Calculated properties

Pt solute at the Σ9(114)[1-10] STGB in bcc Mo, 0.84 nm² per solute atom
functional: DFT (PBEsol)
remark: the same calculation in r2SCAN missed its lab check
minimum segregation energy over all sites, relative to a substitutional site in bulk Mo (negative if bound): -1.31 eV